compound; space group; system; theory; net Bader charge on As in the ground state [e]; Δq_Bader(As) relative to the pristine bulk [e]
zinc-blende GaAs; F-43m; Ga on As's site next to a vacancy of As, charge -1, atom: As with 4 Ga at 2.43 to 2.47 Å, 4.0 Å from the defect; DFT-r2SCAN; -0.67; 0.00
CuAu-type In₀.₅Ga₀.₅As; -; vacancy–Sn defect pair (V_{In}–Sn_{In}), In and Ga in alternate (001) planes (the real alloy is mostly random), charge -2, atom: As with 2 Ga at 2.49 to 2.50 Å and 1 Sn at 2.61 Å, 2.2 Å from the defect; DFT-r2SCAN; -0.47; 0.22